crystal & case & theory & remark & length of the F–C bond [Å] & vertical offset Δz from the highest non-H atom of the pre-adsorption surface [Å] \\
\hline
4H-SiC(0001) surface with one OH bonded to each topmost Si atom & F atom (in CHF2; bonded to C; one of 2 alike) of reacted CF2 (turned into CHF2 (with H from the slab, on O)), coverage = 1.02/nm2 & r2SCAN+rVV10 & an idealized termination; other products may be lower & 1.36 & 1.9 \\